We ran PBEsol on rescaled r²SCAN geometries on the arsenic–carbon pair, where arsenic replaces silicon and carbon is displaced from the center of a vacant nickel site, in NiSi (space group No. 62) (MnP prototype, 96 atoms in the defect-free supercell) (remark: not checked against measurements; may include binding to the vacancy beside C; the interaction reaches far, so further shells and periodic images may matter) and found that its binding energy of the lowest-energy configuration found (positive = attractive) is 0.254 eV. We ran PBEsol on rescaled r²SCAN geometries on the Al-F complex (substitutional Al and off-center substitutional F on two Ir sites) in Ir (space group No. 225) (108-site cell, d_pair = 4.23 Å, site-to-site distance 3.85 Å, no host neighbors in common, CN(F–Ir) = 3) (remark: the same calculation in r2SCAN missed its lab check on indium's pairs in Cu and Ag; may include binding to the vacancy beside F) and found that its binding energy (positive for attraction) is -0.158 eV.